Calculated properties

At the LAK on r2SCAN geometries level, an H atom (neighbours Ga at 2.09 Å (which has 3 O); nearest O at 2.67 and 2.75 Å; H at 0.774 Å) at an O vacancy holding two H (charge +1; as H2; the missing O was bonded to 2 In and 1 Ga; nearest metals In at 2.1 Å, Ga at 2.3 Å, In at 3.0 Å, Ga at 3.7 Å and Ga at 3.8 Å) in amorphous InGaZnO4 (remark: not checked against measurements; a learned potential made the glass; it may ionize in a larger cell; this form is never the stable one in HSE06) shows an isotropic ¹H hyperfine coupling of -13.2 MHz, a principal ¹H hyperfine value (smallest in size) of 8.1 MHz, a principal ¹H hyperfine value (middle in size) of -23.8 MHz and a principal ¹H hyperfine value (largest in size) of -23.9 MHz.